Calculated properties

a-In–Ga–Zn–O with cation ratio In:Ga:Zn = 2:1:2, O atom (of a hydroxyl; neighbours Zn at 2.07 Å (which has 4 O), In at 2.13 Å (6 O), In at 2.19 Å (5 O); H at 0.998 Å; 1.0 Å from the defect) at interstitial H (charge +1; as a hydroxyl; nearest metals Zn at 2.4 Å, Zn at 2.4 Å, In at 2.5 Å, In at 2.6 Å and Ga at 2.7 Å); r²SCAN with half a core hole (remark: such values missed their lab check; a learned potential made the glass); chemical shift of the O K absorption edge onset vs. the same atom with the defect absent 2.30 eV; O K-edge XANES centroid shift (same atom, with defect minus without) 1.84 eV
breakdown of CHCCHCH(O)CCHC already adsorbed on rhodium (100) into CHCCH(O)CHCCH* and adsorbed C; r²SCAN+rVV10//rev-vdW-DF2 (remark: the same calculation in rev-vdW-DF2 missed its lab check); activation barrier relative to the adsorbed reactant 0.89 eV
wurtzite AlN with Li on 4.17% of the cation sites and Ta on 4.17% of the cation sites, stress-free, one quasi-random Al44Li2Ta2N48 cell, uniform polarization reversal through the layered hexagonal structure; HSE06 on r²SCAN+rVV10 geometries (remark: not checked against measurements); energy barrier to polarisation reversal, ΔE$_b$ 156.4 meV per formula unit
transition state for gas-phase ligand exchange between TaI$_5$ and SiCl$_4$ to give TaClI$_4$ and SiCl$_3$I, singlet path; ωB97X-D3(BJ); abs(ν$_{imag}$) 61 cm⁻¹; Hirshfeld partial charge summed over the first reactant's atoms 0.10 e
a-In–Ga–Zn–O with cation ratio In:Ga:Zn = 3:2:1, Ga atom (with a share of the trapped electrons; neighbours O at 1.88, 1.91 and 1.93 Å; nearest metal In at 2.96 Å; 1.59 Å from the defect) at an O vacancy (charge 0; the missing O was bonded to 3 In and 1 Ga; nearest metals Ga at 1.6 Å, In at 2.0 Å, In at 2.6 Å, In at 2.6 Å and In at 3.6 Å); r²SCAN ΔSCF (remark: not checked against measurements; a learned potential made the glass); Ga 2p binding energy relative to the average for gallium in the defect-free film -0.77 eV
ordered Hf$_{0.5}$Zr$_{0.5}$O$_2$ in Pc, zirconium vacancy complexed with tungsten replacing hafnium, polar orthorhombic phase, Hf and Zr in alternate (001) planes, charge -1, spin 1/2, about C1 symmetry, nucleus: Hf with 7 O at 2.01 to 2.29 Å, 4.18 Å from the atom with the most spin; r²SCAN on HSE06 geometries (remark: this charge is never the stable one; the isotropic part lacks core polarization); A$_{iso}$(¹⁷⁷Hf) 18.5 MHz; ¹⁷⁷Hf anisotropic hyperfine parameter b (A∥ = a + 2b) 3.15 MHz
amorphous ternary oxide containing indium and zinc in a mole ratio of 1 to 5, Zn atom (neighbours O at 1.94, 1.96, 1.99 and 2.07 Å; nearest metal Zn at 2.76 Å; 2.83 Å from the defect) at interstitial H (charge +1; as a hydroxyl; nearest metals In at 2.5 Å, Zn at 2.5 Å, Zn at 2.6 Å, Zn at 2.8 Å and Zn at 2.8 Å); r²SCAN ΔSCF (remark: not checked against measurements; a learned potential made the glass; includes a lasting rearrangement of the glass; without the cell's charged background, about 0.2 eV higher per unit of positive charge); Zn 2p binding energy relative to the average for zinc in the defect-free film 0.03 eV
gaseous CaCl2, name: calcium dichloride; binary-encounter-Bethe (BEB) theory on G0W0 levels//ωB97X-D3(BJ) (remark: not checked against measurements); total electron-impact ionization cross section Q$_{ion}$(100 eV) 9.93 Å²; total electron-impact ionization cross section Q$_{ion}$(200 eV) 7.35 Å²; total electron-impact ionization cross section Q$_{ion}$(500 eV) 4.08 Å²; total electron-impact ionization cross section Q$_{ion}$(1000 eV) 2.41 Å²
wurtzite GaN in P6$_3$mc, interstitial beryllium complexed with manganese replacing gallium, charge +1, spin 5/2, about Cs symmetry, nucleus: Ga with 4 N at 1.91 to 1.97 Å, 3.21 Å from the atom with the most spin; HSE06 hybrid DFT (remark: the isotropic part lacks core polarization); gallium-69 contact hyperfine constant 12.7 MHz; ⁶⁹Ga anisotropic hyperfine parameter b (A∥ = a + 2b) 0.92 MHz
the aqueous cleavage of the Ge-N bond of GeF3-NHGe(OH)3 (a cluster model of the oxidised surface of a nitride of Ge) by HF with H3O⁺, 3 further explicit waters, etchant at 1 mol/L, its parts already together, associative path; ωB97M-V/SMD//B3LYP-D4 (remark: this method missed its lab check; no saddle was found, so a constrained structure stands in for it); ΔE$_{elec}$ of TS4 (Ge–N cleavage) vs. separated reactants -91.4 kJ mol⁻¹
second intermediate in the aqueous cleavage of the Si-O bond of Si(CH3)2(OH)-OSiH3 (a cluster model of a low-k organosilicate) by HF with HCl, 3 further explicit waters, etchant at 1 mol/L, its parts already together, associative path; at this point: adduct; ωB97M-V/SMD//B3LYP-D4; Si–O(leaving group) Wiberg bond index 0.53; intrinsic atomic orbital (IAO) charge on the Si center 1.71 e; leaving O atom charge (IAO) -0.83 e; Wiberg bond index (WBI) for the new Si-F bond 0.47
gaseous Ni(CH3N(CH3)NH)Cp; PW6B95-D3(BJ)//ωB97X-D3(BJ); ΔE$_{ST}$ (triplet minus singlet) 17.8 kJ mol⁻¹
initially bare Au(100), after adsorbing 11.9 F per nm², 1.34 nm² cell; r²SCAN+rVV10 (remark: a rebuilt layer, which a real surface needn't reach); initial-state mean Bader charge of the surface gold atoms that go on to bond 1 added F -0.04 e; mean Bader charge of surface Au bonded to 1 added F, after modification 0.27 e; pre-modification average Au–Au back-bond distance (bonds that remain unbroken) at surface Au sites that bind 1 added F 2.891 Å; mean Au–Au back-bond length after modification, intact back bonds of surface Au bonded to 1 added F 2.882 Å
amorphous SiOCN containing 11 atomic percent hydrogen (modeled as Si$_{40}$O$_{40}$N$_{18}$C$_{10}$H$_{14}$), reaction Si-O + CH3OH → Si-OCH3 + H-O of one molecule with one Si-O bond, at one 1.63 Å bond picked for a low transition state, with the attacked Si bonded to 4 O, and the leaving O to 2 Si at an angle of 156° to the bond, with the molecule beside it, before it reacts; r²SCAN+rVV10 (remark: the glass is a bond-switching model); leaving-group distance d(Si–O_lg) at the attacked Si 1.62 Å; Si–O_mol distance at the attacked Si 4.99 Å; distance d(O–H) between the molecule's O and the H being transferred 0.97 Å; distance between the leaving O and the transferred H 4.31 Å
o-HfO$_2$ in Pca2$_1$, titanium replacing hafnium, charge -2, spin 1, about C1 symmetry, nucleus: Hf with 7 O at 2.06 to 2.28 Å, 3.51 Å from the atom with the most spin; DD-PBE0 on HSE06 geometries (remark: hardly checked against measurements for such a metal; the electron may be partly the host's own; the isotropic part lacks core polarization); A$_{iso}$(¹⁷⁷Hf) 2.88 MHz; ¹⁷⁷Hf anisotropic hyperfine parameter b (A∥ = a + 2b) 0.13 MHz
Ga$_2$O$_3$ in the amorphous state, Ga atom (neighbours O at 1.90, 1.90, 1.93, 2.01 and 2.03 Å; nearest metal Ga at 2.86 Å; 3.57 Å from the defect) at an O vacancy (charge +2; the missing O was bonded to 3 Ga; nearest metals Ga at 1.4 Å, Ga at 2.0 Å, Ga at 2.3 Å, Ga at 2.7 Å and Ga at 3.3 Å); r2SCAN meta-GGA (remark: such values missed their lab check; a learned potential made the glass); ⁷¹Ga quadrupole coupling C_Q (eQV_zz/h) -17.8 MHz; quadrupole asymmetry parameter η 0.89
gaseous B2(OH)4, name: tetrahydroxydiboron; binary-encounter-Bethe (BEB) theory on G0W0 levels//ωB97X-D3(BJ) (remark: not checked against measurements); electron kinetic energy at the ionisation cross-section peak (E$_{peak}$) 90 eV
pristine (110) facet of Cu, ordered monolayer of the carboxylic acid C11H5F17O2 (R-COOH → RCOO* + ½ H2, R = 1H,1H,2H,2H-perfluorodecyl); r²SCAN+rVV10 on rev-vdW-DF2 geometries (remark: not checked against measurements; a thicker slab binds a little more weakly; a small difference, which magnifies errors); grafting energy per additional molecule between grafting densities of 2.79 and 3.19 nm⁻² (negative = favourable) -1.9 eV; grafting energy per additional molecule between grafting densities of 3.19 and 3.72 nm⁻² (negative = favourable) -2.3 eV
(2×1) Si(100) with Br on every dimer atom, one each, etch step (*Si)2(*SiBr)SiBr + Cl(g) → (*Si)2SiBrCl + *SiBr• (Cl• breaking the Si-Si dimer bond), 1.18 nm² cell; HSE06-D3(BJ)//r²SCAN+rVV10 (remark: this method missed its lab check on barriers; a barrierless path may exist; semilocal DFT tends to lower or remove radicals' barriers; without the halogen atom's spin-orbit coupling); E$_{TS}$ − E$_{separated}$ reactants 0.03 eV
zircon-type HfSiO$_4$, antimony replacing hafnium, charge -2, spin 1/2, about D2d symmetry; r²SCAN on HSE06 geometries (remark: this charge is never the stable one); total net spin on hafnium atoms 0.09 electrons; total net spin on oxygen atoms 0.43 electrons; total net spin on antimony atoms 0.45 electrons; total net spin on silicon atoms 0.03 electrons
reaction Ni(tmeda)(C2H5)Cl* → Ni(tmeda)Cl* + C2H5* on Al-terminated NiAl(100), tmeda: tetramethylethylenediamine; harmonic transition-state theory on RPBE//rev-vdW-DF2 (remark: no saddle, as the path falls straight to the products); log10 of the site-normalized backward rate constant in s⁻¹ at unit coverages, 300 °C -8.6
(101)-oriented α-cristobalite SiO$_2$ with surface concentrations of 2.4 × 10¹⁴ OSi(CH3)3/cm² and 2.4 × 10¹⁴ OH/cm², C atom (in C2H2; bonded to H and C, and to C of the surface) of reacted C2H2 (turned into C3H5 (with CH3 from the slab, on Si)), coverage 0.61 per nm²; PBEsol ΔSCF on r²SCAN+rVV10 geometries (remark: its lab check passed, but had no case like this; one of several forms of this termination; other products may be lower); BE(C 1s) relative to E$_{vac}$ of the surface prior to adsorption (single-line experimental calibration) 289.28 eV
reaction of Co(tmeda)Cl$_2$ with O in the gas phase to form Co(CH$_3$N(CH$_2$)CH$_2$CH$_2$N(CH$_3$)CH$_3$)Cl$_2$ + OH, tmeda: tetramethylethylenediamine; transition-state theory with Eckart tunneling on r²SCAN-D4//ωB97X-D3(BJ) (remark: not checked against measurements; a far lower saddle may exist; overstated, as the saddle lies below the reactants; the pair may be trapped as a complex); log10 of the high-pressure-limit rate constant (cm³ molecule⁻¹ s⁻¹) at 100 °C on the quartet surface -9.2; log10 of the high-pressure-limit rate constant (cm³ molecule⁻¹ s⁻¹) at 200 °C on the quartet surface -9.2; log10 of the high-pressure-limit rate constant (cm³ molecule⁻¹ s⁻¹) at 300 °C on the quartet surface -9.2; log10 of the high-pressure-limit rate constant (cm³ molecule⁻¹ s⁻¹) at 400 °C on the quartet surface -9.1
reconstructed amorphous Al$_2$O$_3$ with OH, plus 3.6 HCl per nm², recoil ejection of Cl from the surface, kick along the outward normal to the Cl atom, which has no covalent bonds to the surface and is outermost, 1.11 nm² cell at 0 K, one trajectory after a recoil of 6.957 eV; r²SCAN molecular dynamics (remark: a learned potential made the glass); Cl rise (t = 8.68 fs) 0.53 Å; Cl rise (t = 17.68 fs) 1.05 Å; Cl rise (t = 26.68 fs) 1.55 Å; Cl rise (t = 35.68 fs) 2.02 Å; Cl rise (t = 46.18 fs) 2.53 Å; Cl rise (t = 56.68 fs) 3.01 Å
Se-doped AlP (F-43m, 3.8×10²⁰ cm⁻³, 1.56% of P sites substituted), periodic array of neutral dopants, at the undoped r2SCAN lattice, no spin-orbit coupling; r2SCAN meta-GGA (remark: not checked against measurements); cell volume times rms matrix element of the dopant potential between conduction states separated by 1.15 Å⁻¹ and lying 0.00 eV from the band edge 89 eV Å³
ZrO$_2$:La (Pca2₁, 6.25% cation-site substitution, 1.56% of O sites vacant for charge balance), (111) film at +2% biaxial strain, one quasi-random Zr30La2O63 cell, uniform polarization reversal through the tetragonal structure; HSE06 on r²SCAN+rVV10 geometries (remark: not checked against measurements; the tetragonal structure is distorted); energy barrier to polarisation reversal, ΔE$_b$ 29.9 meV per formula unit
wurtzite BeO with 4.17% Mg on the cation sublattice, stress-free, one quasi-random Be46Mg2O48 cell, uniform polarization reversal through the layered hexagonal structure; DFT-LDA; ferroelectric polarization P$_s$ along c, half of the total reversal 2P_s 123.6 μC/cm²
bismuth- and tantalum-doped TiO$_2$ anatase (1 Bi and 1 Ta in place of titanium in 16 formula units), lowest arrangement found, stress-free, space group P1, the ideal anatase cell's axes a ≤ b; DFT-LDA (remark: not checked against measurements); lattice parameter a 3.750 Å; cell parameter along the b axis 3.772 Å; lattice constant c 9.841 Å; formula-unit volume 34.81 Å³; max. cell-angle deviation from 90° 0.2 °
additional Ir atom in phosphosilicate glass (PSG) containing one P atom for every eight Si atoms, charge 0, mean over cells; HSE06 on r²SCAN geometries (remark: not checked against measurements; the glass is a bond-switching model; a lower path may be missing); E$_m$ for migration 10 Å away from the lowest-energy site 2.68 eV
amorphous In-Ga-Zn oxide (In:Ga:Zn = 2:1:3), O atom (bonded to 1 In, 1 Ga and 2 Zn; to 1 Ga and 3 Zn without the defect; 3.75 Å from the defect) at an O vacancy (charge +2; the missing O was bonded to 2 In and 1 Zn; nearest metals Zn at 2.1 Å, In at 2.4 Å, In at 2.8 Å, Zn at 3.1 Å and Zn at 3.1 Å); HSE06 on r²SCAN geometries (remark: such values missed their lab check; a learned potential made the glass; includes a lasting rearrangement of the glass); ¹⁷O quadrupolar coupling constant C_Q -1.02 MHz
amorphous ternary oxide containing gallium and zinc in a mole ratio of 1 to 1, Zn atom (bonded to 4 O and 1 H; to 4 O without the defect; 1.71 Å from the defect) at an O vacancy holding one H (charge -1; as H on metal; the missing O was bonded to 2 Ga and 1 Zn; nearest metals Zn at 1.7 Å, Ga at 1.9 Å, Zn at 2.5 Å, Zn at 3.0 Å and Ga at 3.1 Å); HSE06 on r²SCAN geometries (remark: such values missed their lab check; a learned potential made the glass; metals trap two of the electrons; includes a lasting rearrangement of the glass; the sign means little, as η is near 1); QCC C_Q for Zn-67 -22.0 MHz
the reaction Nb(CH3)3Cl2* → Nb(CH2)(CH3)2Cl2* + H* on Si-terminated NbSi2(10-12) precovered with 7.8 Cl per nm², 1.53 nm² cell; RPBE//rev-vdW-DF2 (remark: the surface itself rearranges; an adsorbed state may be short-lived; the layer has a lower arrangement that the search missed; the layer rearranges into a higher form than its reference, and a lower one may exist; the reactant is unbound in this method, so this means little); activation barrier relative to the adsorbed reactant 4.23 eV